We ran DFT-PBEsol on the point defect O_i[0] in α-BaZrP2O8 (36-atom supercell, referenced to the pure elements) and found that its defect formation energy is 1.57 eV. When the point defect Sn_Cu[0] (site 3 of 3) in orthorhombic NiAu4Cu3Sn4 in Pmmm, orthorhombic (24-atom supercell, referenced to the pure elements) is calculated with DFT-r2SCAN (remark: doubtful), the defect formation energy is 1.28 eV. We ran rVV10 on the point defect Bi_i[0] in triclinic BiSb5Se6Te3 in P1, triclinic (30-atom supercell, referenced to the pure elements) (remark: doubtful) and found that its defect formation energy is 1.89 eV. We ran PET-MAD-S 1.6 (machine-learned potential) on the point defect V_Te[0] (site 2 of 2) in monoclinic Pt3S2Se2Te2 in Cm, monoclinic (36-atom supercell, referenced to the pure elements) (remark: doubtful: it includes the strain energy of another functional's geometry) and found that its defect formation energy is 2.05 eV. We ran DFT-HSE06 on the point defect Cd_i[0] in tetragonal MgCd2ZnSe4 in P-42m, tetragonal (32-atom supercell, referenced to the pure elements) and found that its defect formation energy is 2.69 eV. When a neutral C-on-N antisite (site 2 of 3) in Hf2Mo4CN5 in C2 (36-atom cell, from the pure elements) is calculated with MACE-MPA-0 (machine-learned potential), the defect formation energy is 1.00 eV. When the point defect Au_Sc[0] in hexagonal MgScAu2Si2 in P-6m2, hexagonal (24-atom supercell, referenced to the pure elements) is calculated with DFT-HSE06 (remark: doubtful: it includes the strain energy of another functional's geometry), the defect formation energy is 3.44 eV. We ran DFT-PBEsol on a neutral H interstitial in YZr3N4 in Cmmm (32-atom cell, from the pure elements) and found that its defect formation energy is 1.13 eV. We ran PET-OMat-S (machine-learned potential) on the point defect V_I[0] in a sheet of CoTeI (36-atom supercell, referenced to the pure elements) and found that its defect formation energy is 1.56 eV. We ran TM on a neutral Cu vacancy (next to 8 Ag and 4 Cu) in Ag5Cu3 in Cm (32-atom cell, Cu-rich) (remark: doubtful: it includes the strain energy of another functional's geometry) and found that its defect formation energy is 1.14 eV. When the point defect V_Al[0] (site 1 of 2) in monoclinic Al2TaNbO8 in Cm, monoclinic (36-atom supercell, referenced to the pure elements) is calculated with MS0 (remark: doubtful: it includes the strain energy of another functional's geometry), the defect formation energy is 12.67 eV. We ran HSE06+D3(BJ) on a neutral O vacancy in tetragonal BiOBr in P4/nmm (24-atom cell, from the pure elements) (remark: doubtful: it includes the strain energy of another functional's geometry) and found that its defect formation energy is 3.87 eV. When a neutral B-on-Pd antisite (13-fold site) in CaYPd8B2 in P-31m (36-atom cell, from the pure elements) is calculated with PET-MAD-S 1.6 (machine-learned potential), the defect formation energy is 1.68 eV. When the point defect Al_Au[0] (site 3 of 3) in tetragonal Ba2Au4AlGe3 in P-4m2, tetragonal (30-atom supercell, referenced to the pure elements) is calculated with DFT-PBEsol, the defect formation energy is 0.70 eV. We ran BEEF-vdW on the point defect V_Zn[0] (site 4 of 4) in monoclinic Hf3CuZn8 in Cm, monoclinic (36-atom supercell, referenced to the pure elements) (remark: doubtful: it includes the strain energy of another functional's geometry) and found that its defect formation energy is 0.61 eV. We ran r2SCAN+D3(BJ) on the point defect Cu_i[0] in monoclinic VPt2Se4Te2 in C2/m, monoclinic (27-atom supercell, referenced to the pure elements) and found that its defect formation energy is 0.27 eV. We ran DFT-r2SCAN on the point defect V_Ba[0] (13-fold site) in tetragonal Ba2SrMg in P4mm, tetragonal (32-atom supercell, referenced to the pure elements) and found that its defect formation energy is 1.42 eV. When the point defect C_N[0] (site 5 of 5) in trigonal Ti5NbCN5 in P3m1, trigonal (48-atom supercell, referenced to the pure elements) is calculated with DFT-r2SCAN (remark: doubtful: the cells may differ in a second way, such as a distortion that only some of them made, so their differences needn't come from the stated change), the defect formation energy is 1.46 eV. We ran SevenNet-l3i5 (machine-learned potential) on a neutral Ca vacancy in KCaCl3 in Cmcm (30-atom cell, from the pure elements) (remark: doubtful: the cell, or its vacuum, may be too small for this result) and found that its defect formation energy is 8.09 eV. We ran vdW-DF-C09 on the point defect La_i[0] in hexagonal LaPd3In2 in P63/mmc, hexagonal (36-atom supercell, referenced to the pure elements) (remark: doubtful: it includes the strain energy of another functional's geometry) and found that its defect formation energy is 1.58 eV. We ran DFT-PBEsol on a neutral N interstitial in PtPd5 in C2/m (36-atom cell, Pt-rich) and found that its defect formation energy is 1.44 eV. We ran DFT-HSE06 on the point defect Ba_Ca[0] in cubic Ba2SrCa in F-43m, cubic (32-atom supercell, referenced to the pure elements) (remark: doubtful: it includes the strain energy of another functional's geometry) and found that its defect formation energy is 0.14 eV. When the point defect V_La[0] in rhombohedral La2PtAl3 in R-3m, rhombohedral (24-atom supercell, referenced to the pure elements) is calculated with r2SCAN+SOC, the defect formation energy is 2.41 eV. When the point defect V_Te[0] in tetragonal CuGa2Te4 in P-42m, tetragonal (28-atom supercell, referenced to the pure elements) is calculated with DFT-r2SCAN, the defect formation energy is 1.50 eV. We ran r2SCAN+D4 on the point defect S_Cu[0] in orthorhombic CsCuS in Cmcm, orthorhombic (36-atom supercell, referenced to the pure elements) (remark: doubtful) and found that its defect formation energy is 0.55 eV. When the point defect As_P[0] (site 2 of 2) in triclinic In7P2As4Sb in P1, triclinic (42-atom supercell, referenced to the pure elements) is calculated with r2SCAN+SOC (remark: doubtful: it includes the strain energy of another functional's geometry), the defect formation energy is -0.11 eV. We ran MACE-MPA-0 (machine-learned potential) on the point defect V_Cu[0] (site 4 of 5) in orthorhombic SrMgCu10 in Pmmm, orthorhombic (24-atom supercell, referenced to the pure elements) and found that its defect formation energy is 0.55 eV. When the point defect V_Sr[0] (4-fold site) in orthorhombic Sr5Ag2In in Fmmm, orthorhombic (32-atom supercell, referenced to the pure elements) is calculated with DFT-r2SCAN, the defect formation energy is 0.77 eV. We ran DFT-HSE06 on a neutral Pt-on-Mg antisite in MgPt3 in I4/mmm (32-atom cell, Mg-rich) (remark: doubtful: it includes the strain energy of another functional's geometry) and found that its defect formation energy is 3.31 eV. We ran SevenNet-l3i5 (machine-learned potential) on the point defect V_F[0] in monoclinic PbBiO2F in P21/m, monoclinic (30-atom supercell, referenced to the pure elements) and found that its defect formation energy is 3.86 eV. When a neutral Se vacancy (site 3 of 7) in Ti2Sn2SSe7 in P3m1 (36-atom cell, from the pure elements) is calculated with vdW-DF-C09 (remark: doubtful: it includes the strain energy of another functional's geometry), the defect formation energy is 1.23 eV. When the point defect V_Se[0] (site 2 of 2) in monoclinic Y2Se3 in C2/m, monoclinic (30-atom simulation cell, Se-rich chemical potentials) is calculated with DFT-PBEsol, the defect formation energy is 4.03 eV.